First-principles data

At the DFT-HSE06 level, Hf on Al's site in α-Al2O3 (R-3c) (charge 0, spin 1/2, about C3 symmetry, nucleus: Al with 6 O at 1.86 to 2.00 Å, 2.78 Å from the atom with the most spin) shows a ²⁷Al C$_{Q}$ of 2.25 MHz, an electric field gradient asymmetry parameter of 0.00, a site spin magnetisation (Voronoi-cell integration) of 0.009 electrons, a l = 0 projected spin population in the atom's PAW sphere of -0.001 electrons and a d-orbital spin population in the atom's PAW sphere of 0.002 electrons. At the PBEsol on HSE06 geometries level, an oxygen–vacancy defect pair (O$_{N}$–V$_{Al}$) in wurtzite AlN (P6$_{3}$mc, hexagonal) (charge 0, spin 1, about Cs symmetry, nucleus: Al with 4 N at 1.82 to 1.92 Å, 3.14 Å from the atom with the most spin, mean of 2 alike) shows a ²⁷Al C$_{Q}$ of -5.95 MHz and a site spin magnetisation (Voronoi-cell integration) of 0.001 electrons.